Computed values

one additional Cl atom incorporated in an amorphous W4N matrix, in one cell, at the most stable site, with nearby atoms W 2.41, W 2.44, W 2.46, W 2.54, N 2.76, W 2.91, W 2.94 Å away, without zero-point energy | PBEsol on rescaled r²SCAN geometries (remark: not checked against measurements; a most stable site has a host atom moved to another place, and a lower one may have been missed; a learned potential made the glass) | energy of solution per solute atom at the most favorable site with respect to gas-phase Cl2 0.71 eV
one additional H atom incorporated in an amorphous Cu60Zr40 matrix, in one cell, at the most stable site, with nearby atoms Zr 2.05, Zr 2.06, Zr 2.13, Zr 2.15 Å away, without zero-point energy | r2SCAN (remark: this method missed its lab check on diffusion barriers; a learned potential made the glass) | energy of solution per solute atom at the most favorable site with respect to gas-phase H2 -0.92 eV
one additional C atom incorporated in an amorphous MoN matrix, in one cell, at the most stable site, with nearby atoms Mo 2.02, Mo 2.07, Mo 2.07, Mo 2.12, Mo 2.16 Å away, without zero-point energy | RPBE on rescaled r²SCAN geometries (remark: not checked against measurements; a most stable site has a host atom moved to another place, and a lower one may have been missed; a learned potential made the glass) | heat of solution per atom at the most favorable site, relative to diamond 0.11 eV
an extra N atom in amorphous Ta50N32O18, in one cell, at the most stable site, with nearby atoms Ta 2.12, Ta 2.16, Ta 2.17, Ta 2.23, Ta 2.35 Å away, without zero-point energy | RPBE on rescaled r²SCAN geometries (remark: not checked against measurements; a most stable site has a host atom moved to another place, and a lower one may have been missed; a learned potential made the glass) | energy of solution per solute atom at the most favorable site with respect to gas-phase N2 -1.60 eV
one additional N atom incorporated in an amorphous Ru72B28 matrix, in one cell, at the most stable site, with nearby atoms Ru 1.95, Ru 1.97, Ru 1.98, Ru 1.98, Ru 2.49 Å away, without zero-point energy | r2SCAN (remark: not checked against measurements; a learned potential made the glass) | energy of solution per solute atom at the most favorable site with respect to gas-phase N2 0.36 eV